Experimentally, CuInSe2 (chalcopyrite, I-42d) has a band gap of 1.05 eV (p-type). Within r²SCAN, the (110) surface of chalcopyrite CuInSe2 (space group I-42d) (6.2 Å film) is found to have a calculated smallest direct gap of 1.176 eV.
ordered Ga₀.₂Al₀.₈P(1 0 0) surface (space group No. 82) (17.4 Å film) was studied in HSE06@PBE, where its calculated smallest direct gap equals 1.802 eV.